Compound; Symmetry; System; Theory; Result
Zr3TlC (zirconium thallium carbide); Pm-3m; -; r2SCAN meta-GGA; "density 8.52 g/cm^3; formation energy with respect to competing phases 69 meV/atom; cohesive energy 5.89 eV atom⁻¹; total DOS at the Fermi energy 0.52 per eV per atom"
AgPF6; R-3; -; r2SCAN+rVV10; V/N 12 Å^3/atom
Na3TmHg2Pb2; Pn-3m; -; r2SCAN meta-GGA; V/N 25 Å^3/atom
Li3SbS4; Pmn21; -; at 0 K, r2SCAN; "largest component of the clamped Pockels tensor 2.70 pm/V; maximum clamped electro-optic figure of merit n³r 23.4 pm/V; maximum ratio of clamped n³r to the dielectric constant in the field direction 3.53 pm/V"
HgPbAs6P8; Pnma; temperature: 300; Boltzmann equation in PET-MAD, on a structure that the potential relaxed and DFT didn't; "Tr(κ_L)/3 at 300 K (BTE, ML interatomic potential) 0.90 W m-1 K-1; MLIP-BTE lattice thermal conductivity κ_L in the best-conducting direction at 300 K 1.98 W m-1 K-1; phonon thermal conductivity κ_ph in the direction where it is lowest, from the Boltzmann equation with an ML potential at 300 K 0.33 W m-1 K-1; ratio of largest to smallest principal lattice thermal conductivity at 300 K from the phonon Boltzmann equation with a machine-learnt potential 6.00; isotopically pure mean κ_L at 300 K (MLIP, BTE) 0.90 W m-1 K-1; mean ratio of phonon linewidth to phonon frequency at 300 K from the Boltzmann equation with MLIP force constants 1.9 %"
Ge2TeI2; R-3m; -; HSE06 hybrid DFT; calculated E_g (direct) 1.68 eV
LiLuTe2; R-3m; -; r2SCAN+rVV10; formation energy -1.4 eV atom⁻¹
Li2AlO2F; P-3m1; -; HSE06 hybrid DFT; calculated E_g (direct) 8.74 eV
Ca3Co(CN)3; P63/m; temperature: 300; r2SCAN meta-GGA; "4-phonon to total scattering rate ratio for heat-carrying modes (phonon BTE, r2SCAN, 300 K) 30 %; r2SCAN BTE mean free path Λ_50 at 50% thermal conductivity accumulation at 300 K 9.6 nm"
Na3TcO2N2; Fmm2; -; an optimally tuned hybrid with spin-orbit coupling; calculated E_gap 4.6 eV
BaIr2P2 (barium iridium phosphide); P3121; -; evGW0 from r2SCAN; smallest direct gap from eigenvalue self-consistent GW0 0.35 eV
Rb2B2Se7; C2/c; -; r2SCAN, of the electrons alone, at long wavelengths; "birefringence magnitude 0.600; optical refractive index 2.176"
Cs2Ga18Se19; P-6; -; r2SCAN+rVV10; "density 4.12 g/cm^3; cohesive energy 3.48 eV atom⁻¹"
Ba5O4(O2); I4mm; -; HSE06 hybrid DFT; calculated E_gap 3.3 eV
SrCu2Ga intermetallic; R-3m; -; linear response in PBEsol; electron-phonon coupling parameter λ_el-ph 0.42
BaCuScTe3; Cmcm; temperature: 190; self-consistent phonons (a learned potential corrected by r2SCAN, on DFT's structure as the potential relaxed it when warm); "lowest static phonon frequency in the supercell at 190 K (SCPH, r2SCAN-corrected potential) 20 cm-1; lowest cell-doubling ω_static (SCPH, 190 K, r2SCAN-corrected MLP) 20 cm-1; lowest static optical phonon frequency at Γ (SCPH, r²SCAN-corrected potential, 190 K) 43 cm-1; σ^A (190 K, SCPH, r²SCAN-corrected MLIP, incl. zero-point motion) 0.24; volume at 190 K from SCPH with an r2SCAN-corrected machine-learned potential 29.87 Å^3/atom; F_vib(190 K, SCPH, r2SCAN-corrected MLIP) -13.3 meV/atom"